First-principles data

With r²SCAN+SOC, we obtain for a neutral C vacancy in VW3CN3 (P3m1) (32-atom cell) a density of states N(E) averaged over approximately EF ± 0.4 eV of 0.430 states/eV per atom.
With DFT (PBEsol), we obtain for Pb4SnTe5 (I4/mmm, No. 139) an average volume per atom of 33.0 Å3/atom.
Calculations on Zr3Sc3Sn2 (Fmmm, No. 69) with r2SCAN meta-GGA yield a density of states N(E) averaged over approximately EF ± 0.4 eV of 1.190 states/eV per atom, an arithmetic mean of the Voigt and Reuss shear moduli of 40.52 GPa, a VRH Young's modulus of 105.1 GPa, a formation energy referenced to the Pm-3m phases of Sc3Sn and Zr3Sn of 7.552 meV per atom, a Poisson's ratio (Voigt–Reuss–Hill average) of 0.297 and a speed of sound (longitudinal, polycrystalline) of 4.840 km s⁻¹.
Calculations on YPdAuAg (I-4m2, No. 119) with SevenNet-0 (machine-learned potential) (remark: doubtful: it relaxed to a cell whose proportions differ from the given one's by over 8%) yield a formation energy of -0.63 eV atom⁻¹.
With PET-OMAD-S (machine-learned potential), we obtain for ZrPt5Zn4 (110) (P4/mmm, No. 123) (slab thickness = 6.1 Å) an E_surf of 1.57 J/m².
With r2SCAN meta-GGA, we obtain for a neutral missing hafnium atom in a sheet of Hf2TiSe2Te4 (27-atom supercell) a vertical distance between the top and bottom atoms of 4.005 angstrom, an average displacement of first-nearest-neighbor atoms away from the defect site of 0.285 angstrom and a largest atomic shift in the host crystal of 1.192 angstrom.
Calculations on Ti2Si (10-10) (P-62m, No. 189) (slab thickness = 5.9 Å) with HSE06 hybrid DFT yield a calculated energy gap of 0.00 eV.
Calculations on RbBiF6 (11-20) (R-3, No. 148) (slab thickness = 11.7 Å) with r2SCAN meta-GGA yield a conduction band minimum below the vacuum level of 6.30 eV.